Computed values

We ran r²SCAN on ordered Cs0.625Rb0.375F (space group R-3m, #166) and found that its electrons per atom (filled shells, Cs 5p) is 5.9, its band centre from the valence band top (filled shells, Cs 5p) is -5.39 eV, its electrons per atom (filled shells, Rb 4p) is 6.0, its band centre from the valence band top (filled shells, Rb 4p) is -7.77 eV, its electrons per atom (filled shells, F 2p) is 5.9 and its band centre from the valence band top (filled shells, F 2p) is -0.52 eV.
When KPu2Cl6 (space group P-31m, #162) is calculated with r2SCAN+U, the electrons per atom (filled shells, Cl 3p) is 5.4 and the band centre from the valence band top (filled shells, Cl 3p) is -5.15 eV.